With DD-RSH-CAM, we obtain for Sn on S's site in 2H-MoS2 in P63/mmc (remark: a charge may not be stable) a (0/+1) defect level above the top of the valence band of 0.04 eV and a donor ionization energy (0/+1) of 1.43 eV.
With PBE0-D3(BJ)//ωB97X-D3(BJ), we obtain for gaseous RhO⁻ (triplet, anion of: rhodium monoxide) an electronic energy of the S = 2 state relative to the S = 1 state of 0.38 eV.
With HSE06 on r2SCAN geometries, we obtain for an O atom (bonded to 1 In and 2 Ga; 2.73 Å from the defect) at an O vacancy (charge +2; the missing O was bonded to 3 In; nearest metals In at 2.2 Å, In at 2.3 Å, In at 2.4 Å, Zn at 2.8 Å and Ga at 3.4 Å) in amorphous InGaZnO4 (cooled at 3 K/ps) (remark: such values missed their lab check; a learned potential made the glass; includes a lasting rearrangement of the glass) a ¹⁷O QCC (C_Q) of 6.48 MHz.
With DFT-PBEsol, we obtain for rhombohedral P (at the r2SCAN equilibrium geometry) (remark: without dispersion, so weakly bound layers or chains may lie too far apart) a Fermi velocity averaged over the Fermi surface of 7.07 ×10⁵ m/s.